First-principles data

formula & case & method & remark & bond length d(Ti-H) [Å] & smallest bonded Ti–Si distance [Å] & longest Ti–Si bond length [Å] & titanium–silicon bond distance to the adsorbate [Å] \\
\hline
bare C54-TiSi2(001) & surface Ti atom (bonded to H and 8 Si, and to Si of the adsorbate; level with the adsorbate-free surface's top heavy atom; one of 2 alike) beside reacted SiH3Cl (split into SiH3 (on Si and Ti) and Cl (on Ti)), coverage 0.64 per nm² & r2SCAN+rVV10 & the thin slab distorts; the surface is metastable, as it has a lower form; other products may be lower & 1.85 & 2.54 & 2.96 & 2.88 \\